{"compound": "Hf4CuZn3", "space_group": "No. 123", "method": "PET-OMAD-S (machine-learned potential)", "elastic constant C44 [GPa]": 70.00, "Poisson's ratio (Hill average)": 0.358, "longitudinal speed of sound in a polycrystal [km/s]": 3.799, "transverse speed of sound in a polycrystal [km/s]": 1.786, "elastic Debye temperature [K]": 232.2}
{"compound": "PrZnSbO", "space_group": "No. 129", "method": "r2SCAN", "remark": "doubtful: the cell isn't fully relaxed", "net moment [μB per atom]": 0.51}
{"compound": "AgCu2AuSn2", "space_group": "Cmcm", "system": "(010) surface, 6.3 Å film", "method": "HISS", "theoretical band gap [eV]": 0.00}
{"compound": "Ta2Si", "space_group": "No. 140", "system": "titanium substitutional on tantalum, 1 in 16", "method": "optB88-vdW", "remark": "doubtful: it includes the strain energy of another functional's geometry", "substitution energy [eV]": -0.36}